First-principles data

- rhombohedral K2Rb2SeTe [R3m, #160]: HSE06 hybrid DFT (remark: doubtful: it includes the strain energy of another functional's geometry) energy of mixing from Rb4SeTe and K4SeTe in the R-3m structure 7.817 meV/atom